r2SCAN+rVV10 gives the etch step (*O)3Si(OH) + HCl(g) → (*O)2SiCl(OH) + *OH (HCl breaking the Si-O back bond) on amorphous SiO₂ surface with 1.4 free OH/nm² (Si site with initial Si-O bond lengths of 1.62, 1.63, 1.65 and 1.66 Å, cleavage of the 1.66 Å bond, 1.45 nm² surface cell) (remark: one patch of a glass that a learned potential made; one site of one small amorphous model; the surface is metastable, as it has a lower form) a length of the new Si-Cl bond in the product of 2.08 Å and a length of the new O-H bond in the product of 0.96 Å.